Within DFT (r2SCAN), F on Se's site in zinc-blende ZnSe (space group F-43m) (charge +1, F relaxed off the site) is found to have a distance from F to Zn (the 2 nearest Zn among the neighbors of F and of its starting site) of 2.02 Å and a distance from F to Zn (the 3rd to 4th nearest Zn among the neighbors of F and of its starting site) of 3.34 Å.